Computed values

HgGeS (P3m1, no. 156), (112̄0) surface plane, 7.1 Å film by DFT (PBEsol) → surface energy 0.24 J/m2
SnPb₂SSe₂ (Imm2, no. 44), (100) surface plane, 6.3 Å film by PET-MAD-S 1.6 (machine-learned potential) → surface energy 0.57 J/m2
Zn₂SrP₂ (I4/mmm, no. 139), (101) surface plane, 11.2 Å film by SevenNet-0 (machine-learned potential) → surface energy 0.46 J/m2
SnNi₂Pu₂ (P4/mbm, no. 127), (100) surface plane, 10.6 Å film by hybrid DFT (HSE06) (remark: not the ground state; doubtful: it includes the strain energy of another functional's geometry) → surface energy 1.15 J/m2
SnCuPd₄ (C2/m, no. 12), (010) surface plane, 17.2 Å film by DFT (PBEsol) → surface energy 1.72 J/m2
In₂Ir₂Sr (P4/nmm, no. 129), (100) surface plane, 9.0 Å film by DFT (PBEsol) → surface energy 0.94 J/m2
Cd2ZnSe3 (P3m1), (11-20) surface, 10.5 Å film by hybrid DFT (HSE06) → surface energy 0.29 J/m2
PtLaGe₃ (I4mm, no. 107), (100) surface plane, 6.7 Å film by DFT (r2SCAN) → surface energy 0.86 J/m2
Au₃Pd (P6₃/mmc, no. 194), (101̄0) surface plane, 9.8 Å film by MS0 (remark: doubtful: it includes the strain energy of another functional's geometry) → surface energy 0.95 J/m2
LaSrTeSe (R3m, no. 160), (112̄0) surface plane, 6.6 Å film by r²SCAN+rVV10 → surface energy 0.89 J/m2
SnRhLa (P6̄2m, no. 189), (101̄0) surface plane, 6.4 Å film by SevenNet-l3i5 (machine-learned potential) → surface energy 0.72 J/m2
SnZrO₄ (C2/c, no. 15), (110) surface plane, 9.2 Å film by DFT (r2SCAN) → surface energy 1.42 J/m2
MoW₄Ta (P2₁/m, no. 11), (010) surface plane, 8.9 Å film by MACE-MPA-0 (machine-learned potential) → surface energy 3.14 J/m2
PtSeTe (C2/m, no. 12), (010) surface plane, 8.0 Å film by hybrid DFT (HSE06) (remark: doubtful: it includes the strain energy of another functional's geometry) → surface energy 0.88 J/m2
La2ZnIrO6 (P21/c), (010) surface, 5.7 Å film by vdW-DF-C09 (remark: doubtful: it includes the strain energy of another functional's geometry) → surface energy 1.72 J/m2
BiAg₂SbSe₄ (Imma, no. 74), (110) surface plane, 14.3 Å film by r²SCAN+SOC (remark: doubtful: it includes the strain energy of another functional's geometry) → surface energy 0.26 J/m2
Au3Ag (I4/mmm), (100) surface, 6.1 Å film by DFT (r2SCAN) → surface energy 1.07 J/m2
rock-salt AgF (Fm-3m), (001) surface, 9.8 Å film by DFT (LDA) (remark: doubtful: it includes the strain energy of another functional's geometry) → surface energy 0.36 J/m2
SnGeSeTe (R3m), (010) surface, 10.4 Å film by AM05 (remark: doubtful: it includes the strain energy of another functional's geometry) → surface energy 0.36 J/m2
Co2Al (Cmmm), (100) surface, 4.0 Å film by PET-OMat-S (machine-learned potential) → surface energy 2.04 J/m2
MgNi5 (Cmmm), (010) surface, 10.7 Å film by DFT (r2SCAN) → surface energy 2.54 J/m2
D022 Ni₃Mo, (100) surface plane, 7.1 Å film by DFT (r2SCAN) → surface energy 2.78 J/m2
AlGa₄PSb₄ (R3m, no. 160), (112̄0) surface plane, 4.2 Å film by DFT (LDA) (remark: doubtful: it includes the strain energy of another functional's geometry) → surface energy 0.53 J/m2
L12 Rh₃Ta (Pm3̄m, no. 221), (111) surface plane, 4.4 Å film by hybrid DFT (HSE06) (remark: doubtful: it includes the strain energy of another functional's geometry) → surface energy 2.55 J/m2
Ni2Si (Fm-3m), (111) surface, 6.1 Å film by hybrid DFT (HSE06) (remark: doubtful: it includes the strain energy of another functional's geometry) → surface energy 1.22 J/m2
AuRh₂Y₂ (P4/mbm, no. 127), (100) surface plane, 3.6 Å film by PET-OMat-S (machine-learned potential) → surface energy 1.22 J/m2
L11-ordered CuAu, (112̄0) surface plane, 12.7 Å film by PBEsol+D3(BJ) (remark: doubtful: it includes the strain energy of another functional's geometry) → surface energy 2.16 J/m2
Mo₂WTa₃ (P4/mmm, no. 123), (110) surface plane, 6.8 Å film by PET-MAD-S 1.6 (machine-learned potential) → surface energy 2.98 J/m2
HfRhCuZn (F-43m), (110) surface, 6.6 Å film by SOGGA (remark: doubtful: it includes the strain energy of another functional's geometry) → surface energy 1.89 J/m2
Zn₂CdMgSe₄ (Cm, no. 8), (010) surface plane, 4.1 Å film by DFT (LDA) (remark: doubtful: it includes the strain energy of another functional's geometry) → surface energy 0.41 J/m2
NbZrLaN₃ (P2₁/m, no. 11), (100) surface plane, 11.2 Å film by PET-OMAD-S (machine-learned potential) → surface energy 1.97 J/m2
GaCuLaCa (F4̄3m, no. 216), (110) surface plane, 10.2 Å film by r²SCAN+SOC → surface energy 0.80 J/m2